Within r²SCAN+D3(BJ), a 2D form of Sn3Se2S4 (#2) (N = 2 layers) is found to have an electron affinity of 5.18 eV.
The (11-20) surface of CaHfO2F2 (R3m) (3.7 Å film) was studied in DFT (PBE), where its electron affinity equals 1.48 eV.
monoclinic silver monoxide(001) surface (10.7 Å thick film) was studied in r2SCAN meta-GGA, where its electron affinity equals 5.84 eV.
A 2D form of GeSb2Se2Te2 (#160) (1L) was studied in vdW-DF-cx (remark: doubtful), where its electron affinity equals 4.94 eV.
A sheet of PbSnO2 (P4/nmm) (4 layers) was studied in optB86b-vdW, where its electron affinity equals 4.07 eV.
monoclinic zirconium oxide(001) surface (#14) (5.3 Å thick film) was studied in DFT-LDA, where its electron affinity equals 3.60 eV. In experiments on ZrO2 (phase not stated), the electron affinity is 2.5 eV.
Within DFT (PBEsol), chalcopyrite silver aluminium telluride(110) surface (8.8 Å thick film) is found to have an electron affinity of 3.99 eV.
Within HSE06 hybrid DFT, zirconium titanate(100) surface (#51) (7.8 Å thick film) is found to have an electron affinity of 3.68 eV.
Within PBE+D3(BJ), the (100) surface of Ca4P2O (I4/mmm) (9.0 Å film) is found to have an electron affinity of 1.96 eV.
Within vdW-DF-C09, a sheet of Mo2Te3S (Cm) (2 layers) (remark: doubtful) is found to have an electron affinity of 4.68 eV.
scheelite-type rubidium pertechnetate(001) surface (13.1 Å thick film) was studied in DFT-LDA, where its electron affinity equals 4.25 eV.
The (100) surface of HfO2 (Pca21) (5.2 Å film) was studied in DFT-LDA, where its electron affinity equals 3.67 eV. In the lab, HfO2 (phase not stated) shows an electron affinity of 2.5 eV.
Within DFT (PBEsol), Ga2NAs(11-20) surface (#160) (5.4 Å thick film) is found to have an electron affinity of 4.60 eV.
Within HSE06 hybrid DFT, the (0001) surface of β-Sn3N4 (P63/m) (3.5 Å film) is found to have an electron affinity of 4.65 eV.
trimagnesium diphosphide(111) surface (#224) (3.5 Å thick film) was studied in DFT (PBE), where its electron affinity equals 3.06 eV.
Within MS2, chalcopyrite zinc tin diphosphide(110) surface (#122) (7.9 Å thick film) is found to have an electron affinity of 4.51 eV. In experiments on ZnSnP2 (chalcopyrite, I-42d), the electron affinity is 4.25 eV.
A sheet of 2H-WTe2 (P63/mmc) (1 layer) was studied in DFT (PBEsol), where its electron affinity equals 3.58 eV.
The (100) surface of SnGe (Pmna) (6.4 Å film, hydrogen-capped) was studied in r2SCAN meta-GGA, where its electron affinity equals 3.66 eV.
Within PBEsol+D3(BJ), chalcopyrite cadmium tin diarsenide(110) surface (#122) (4.3 Å thick film) is found to have an electron affinity of 4.23 eV. Experimentally, CdSnAs2 (I-42d) has an electron affinity of 4.9 eV.
The (10-10) surface of Na3Cl2I (P-3m1) (11.0 Å film) was studied in HSE06 hybrid DFT, where its electron affinity equals 2.33 eV.
Within DFT (PBE), Ge5Si(010) surface (#44) (H-terminated 12.1 Å slab) is found to have an electron affinity of 3.75 eV.
Within DFT (PBEsol), the (010) surface plane of brookite (titania) (13.8 Å thick film) is found to have an electron affinity of 5.48 eV. As measured, TiO2 (phase not stated) has an electron affinity of 4.1 eV.
Within DFT (PBE), the (110) surface plane of diaspore (HAlO2) (4.1 Å thick film) is found to have an electron affinity of 2.64 eV.
The (001) surface of rock-salt SrS (Fm-3m) (9.0 Å film) was studied in PBE+D3(BJ), where its electron affinity equals 1.57 eV.